[r²SCAN with semicore states] amorphous In-Ga-Zn oxide (In:Ga:Zn = 3:1:2), O atom (bonded to 2 In, 1 Ga and 1 Zn at 1.96 to 2.26 Å), defect-free, quenched sample 6 (remark: such values missed their lab check; a learned potential made the glass): ¹⁷O C_Q = -2.07 MHz
[PBEsol] tetragonal ZrO2 (P42/nmc), epitaxially strained to the (111) plane of the polar phase at -3% biaxial strain, in its own lowest-energy orientation (remark: the same calculation in r2SCAN+rVV10 missed its lab check; the tetragonal cell is distorted, and is tetragonal only on average): εr^S (static, mean) = 22.9, out-of-plane static permittivity at fixed strain, fourfold axis about 55° from the film normal = 14.7, smallest principal value of εr^S (static) = 14.3, middle principal static relative permittivity at fixed strain = 18.6, ε_max^S (static, largest principal value) = 35.7
[optB88-vdW on rev-vdW-DF2 geometries] clean (100) facet of TiN, ordered monolayer of the phosphonic acid C8H19O3P (R-PO(OH)2 → RPO3H* + ½ H2, R = octyl), coverage 3.2 molecules nm⁻², 2 per surface cell (remark: not checked against measurements; noisy by about 0.05 eV): bare-substrate work function = 3.19 eV
[HSE06] B1 N1 (F-43m, no. 216), Ni_i defect (remark: a lower state may be missing; a charge may not be stable; this method missed its lab check): minimum stable charge state = -2 e
[PBEsol] Si(110) with adsorbed H covering the rest of the surface, band of the Si-H stretch of SiH3 bonded to Si (one mode per cell) at the reacting site before the step SiH3* → SiH* + H2(g) (at two bonded surface atoms (Si-SiH3 and Si-H)), lateral cell size 1.3 nm²: mean bond length ⟨r⟩ of the stretching bonds = 1.496 Å
[HSE06 ΔSCF on r²SCAN geometries] a-InGaZnO4 obtained at a quenching rate of 3 K ps⁻¹, O atom (of a hydroxyl; neighbours In at 2.13 Å (which has 6 O), Zn at 2.29 Å (5 O), In at 2.35 Å (6 O); H at 1.002 Å; 1.0 Å from the defect) at interstitial H (charge -1; as a hydroxyl; nearest metals Ga at 2.4 Å, Zn at 2.6 Å, Ga at 2.6 Å, In at 2.7 Å and In at 2.9 Å) (remark: a learned potential made the glass; metals trap two of the electrons, and in HSE06 such forms are almost never as stable as charge +1; includes a lasting rearrangement of the glass; without the cell's charged background, about 0.2 eV higher per unit of positive charge): O 1s core-level shift (CLS) from the mean O binding energy in the pristine film = 0.36 eV
[RPBE//rev-vdW-DF2] Mo–O bond scission in MoO((CH3)3CN)* to form Mo((CH3)3CN)* and O* on Mo(110) (remark: this method puts whole depositions too far uphill; a ligand is bound by another atom than usual; a bond is so stretched that an adsorbate may be little more than its pieces): ΔEr (each adsorbed species calculated separately) = -0.22 eV
[harmonic transition-state theory on RPBE//rev-vdW-DF2] SiH2CH3* → SiHCH3* + H* on Ni/Si-terminated NiSi(111): log10 of the forward rate coefficient in s⁻¹ at 200 °C = 8.0, log10 of the forward rate coefficient in s⁻¹ at 300 °C = 8.8, log10 of the forward rate coefficient in s⁻¹ at 400 °C = 9.4, log10 kb (s⁻¹ per site, unit coverages) at 300 °C = 5.5